Simulation summary

BaCaAu4Si4 (Cmmm)
functional: rMS-RPBEl
theoretical bandgap energy: 0.00 eV

hafnium zirconium platinum telluride (HfZrPtTe6) (Cm)
functional: DFT-LDA
theoretical bandgap energy: 0.00 eV

YNi2GeP (I4mm), cell parameters taken from YRu2GeP
functional: HSE12s
theoretical bandgap energy: 0.00 eV

low cristobalite (silica)
functional: AM05
theoretical bandgap energy: 5.71 eV
measured: SiO2 (amorphous, fused silica): band gap 8.9 eV